Simulation summary

Compound	Symmetry	Theory	Result	measured
ordered Na₀.₅Li₀.₅Ta₀.₅Nb₀.₅S₃	#146	DFT-PBE	volumetric mass density 3.963 g/cm³; average distance from each atom to its closest neighbor 2.391 Å; lattice parameter a 6.523 Å; cell parameter along the c axis 16.93 Å; average distance between Li and its 6 nearest neighbours 2.649 Å; average distance between Na and its 6 nearest neighbours 2.835 Å	-
willemite-II silicon nitride	#220	DFT-PBEsol	volumetric mass density 3.465 g/cm³; average distance from each atom to its closest neighbor 1.747 Å; lattice parameter a 6.455 Å; average distance between Si and its 4 nearest neighbours 1.747 Å	Si3N4 (β, hexagonal, P63/m): density = 3.19 g/cm³ (theoretical density)
Al₄AsPS₃	#187	DFT-PBE	volumetric mass density 2.904 g/cm³; average distance from each atom to its closest neighbor 2.431 Å; lattice parameter a 7.571 Å; cell parameter along the c axis 3.571 Å; average distance between P and its 3 nearest neighbours 2.397 Å; average distance between As and its 3 nearest neighbours 2.662 Å	-
CdHgZr2S6	R32	DFT-PBEsol	volumetric mass density 5.178 g/cm³; average distance from each atom to its closest neighbor 2.486 Å; lattice parameter a 6.607 Å; cell parameter along the c axis 17.50 Å; average distance between Hg and its 3 nearest neighbours 2.476 Å; average distance between Cd and its 3 nearest neighbours 2.473 Å	-
ordered Cd₀.₃₇₅Hg₀.₁₂₅Zn₀.₅Se	#160	DFT-PBE	volumetric mass density 5.572 g/cm³; average distance from each atom to its closest neighbor 2.534 Å; lattice parameter a 8.424 Å; cell parameter along the c axis 20.82 Å; average distance between Cd and its 4 nearest neighbours 2.648 Å; average distance between Hg and its 4 nearest neighbours 2.671 Å	-
Al2O3	Pbcn	DFT-PBE	volumetric mass density 3.953 g/cm³; average distance from each atom to its closest neighbor 1.876 Å; lattice parameter a 7.090 Å; unit cell dimension b 4.847 Å; cell parameter along the c axis 4.986 Å; average distance between Al and its 6 nearest neighbours 1.944 Å	Al2O3 (hexagonal, R-3c): density = 4 g/cm³
CaMgWMoO₈	#82	DFT-PBE	volumetric mass density 5.273 g/cm³; average distance from each atom to its closest neighbor 1.898 Å; lattice parameter a 5.152 Å; cell parameter along the c axis 11.21 Å; average distance between Ca and its 8 nearest neighbours 2.427 Å; average distance between Mg and its 8 nearest neighbours 2.353 Å	-
In₂AlBP₄	#8	DFT-PBEsol	volumetric mass density 4.004 g/cm³; average distance from each atom to its closest neighbor 2.216 Å; lattice parameter a 12.88 Å; unit cell dimension b 3.821 Å; cell parameter along the c axis 6.684 Å; lattice parameter β (conventional cell) 99.29 deg	-
ordered In₀.₆Al₀.₄P	#44	DFT-PBE	volumetric mass density 3.828 g/cm³; average distance from each atom to its closest neighbor 2.450 Å; lattice parameter a 4.077 Å; unit cell dimension b 20.44 Å; cell parameter along the c axis 5.760 Å; average distance between P and its 4 nearest neighbours 2.501 Å	-
PtPdRu2Ni2Si3	Amm2	DFT-PBEsol	volumetric mass density 10.28 g/cm³; average distance from each atom to its closest neighbor 2.308 Å; lattice parameter a 3.711 Å; unit cell dimension b 10.27 Å; cell parameter along the c axis 5.982 Å; average distance between Pd and its 11 nearest neighbours 2.690 Å	-
Au₃Y₃Se₅S	#146	DFT-PBE	volumetric mass density 6.518 g/cm³; average distance from each atom to its closest neighbor 2.672 Å; lattice parameter a 7.850 Å; cell parameter along the c axis 18.40 Å; average distance between S and its 4 nearest neighbours 2.643 Å; average distance between Se and its 4 nearest neighbours 2.749 Å	-
LiAgBa₂F₆	#225	DFT-PBE	volumetric mass density 5.419 g/cm³; average distance from each atom to its closest neighbor 2.197 Å; lattice parameter a 8.514 Å; average distance between Li and its 6 nearest neighbours 1.947 Å; average distance between Ag and its 6 nearest neighbours 2.310 Å	-
ordered ZnSe₀.₂₅S₀.₇₅	#8	DFT-PBEsol	volumetric mass density 4.528 g/cm³; average distance from each atom to its closest neighbor 2.335 Å; lattice parameter a 14.23 Å; unit cell dimension b 3.834 Å; cell parameter along the c axis 6.638 Å; lattice parameter β (conventional cell) 117.8 deg	-
Ga₃AsP₂O₁₂	#5	DFT-PBEsol	volumetric mass density 3.743 g/cm³; average distance from each atom to its closest neighbor 1.634 Å; lattice parameter a 8.651 Å; unit cell dimension b 4.912 Å; cell parameter along the c axis 11.23 Å; lattice parameter β (conventional cell) 90.11 deg	-
CaMgH₄	#109	DFT-PBEsol	volumetric mass density 1.512 g/cm³; average distance from each atom to its closest neighbor 1.980 Å; lattice parameter a 6.736 Å; cell parameter along the c axis 6.621 Å; average distance between Mg and its 6 nearest neighbours 1.993 Å; average distance between Ca and its 6 nearest neighbours 2.194 Å	-
Zr₄PtPd₃SiGe₃	#6	DFT-PBE	volumetric mass density 9.059 g/cm³; average distance from each atom to its closest neighbor 2.617 Å; lattice parameter a 6.703 Å; unit cell dimension b 3.971 Å; cell parameter along the c axis 7.748 Å; lattice parameter β (conventional cell) 90.46 deg	-